Simulation summary

Al(CH₃)₂I adsorbate on Mo(111) by rev-vdW-DF2 (remark: some starts fell apart, so it may be short-lived) -> closest Al(ads)–Mo(surf) contact 2.67 Å, closest C(ads)–Mo(surf) contact 2.28 Å, closest I(ads)–Mo(surf) contact 2.75 Å, Al–C bond distance in the adsorbate 2.19 Å, Al–I bond distance in the adsorbate 3.00 Å